First-principles data

When the W PKA in tungsten sulfide (WS2) (2H, bonded to 6 S, 150 atoms at 0 K, r2SCAN+rVV10 lattice, kick [-1 0.52 0.48 0.11], 36° off bond, 0.9 Å impact parameter with the W atom 3.0 Å ahead, one run after a 35.7 eV kick) is calculated with r²SCAN (remark: not checked against measurements), the maximum potential energy along the trajectory relative to the perfect crystal is 26.64 eV.
When a recoiling Al atom in AlSb (F-43m) (bonded to 4 Sb, 144-atom cell at 0 K, kicked along [-1 1 0.2], 43° from pointing at a bonded neighbour, on a line that passes 0.6 Å from the Al atom 4.3 Å ahead, one trajectory after a recoil of 9.95 eV) is calculated with HSE06 on r2SCAN geometries (remark: not checked against measurements), the maximum potential energy along the trajectory relative to the perfect crystal is 8.70 eV.
We ran r2SCAN molecular dynamics on a recoiling F atom in AlF3 (α-AlF3 structure, bonded to 2 Al, 176-atom cell at 0 K, kicked along [0.76 0.24 -1 0.91], 28° from pointing at a bonded neighbour, on a line that passes 0.7 Å from the F atom 5.0 Å ahead, one trajectory after a recoil of 46.9 eV) and found that its E_pot(t = 30.23 fs) − E_pot(perfect crystal) is 24.94 eV, its E_pot(t = 45.3 fs) − E_pot(perfect crystal) is 25.80 eV, its E_pot(t = 68.39 fs) − E_pot(perfect crystal) is 30.39 eV, its E_pot(t = 101.51 fs) − E_pot(perfect crystal) is 25.98 eV, its E_pot(t = 152.03 fs) − E_pot(perfect crystal) is 22.20 eV and its E_pot(t = 228.01 fs) − E_pot(perfect crystal) is 20.17 eV.
When the O PKA in indium gallium zinc oxide (InGaZnO4) (layered, Ga/Zn ordering, b < a < c, PKA with 2 Ga and 2 Zn nearest neighbours, 182 atoms at 0 K, fired in the [0.39 -1 -0.17] direction, 62° from the closest bond, track passing 0.5 Å from the O atom 4.2 Å ahead, one simulation of a 14.3 eV kick) is calculated with r2SCAN molecular dynamics (remark: may be off, as a trajectory didn't conserve energy well; may depend on the k-points and the cell's size), the E_pot(t = 2.57 fs) − E_pot(perfect crystal) is 0.64 eV, the E_pot(t = 4.29 fs) − E_pot(perfect crystal) is 1.44 eV, the E_pot(t = 6.03 fs) − E_pot(perfect crystal) is 2.26 eV, the E_pot(t = 8.74 fs) − E_pot(perfect crystal) is 3.37 eV, the E_pot(t = 12.58 fs) − E_pot(perfect crystal) is 4.99 eV and the E_pot(t = 19.1 fs) − E_pot(perfect crystal) is 7.88 eV.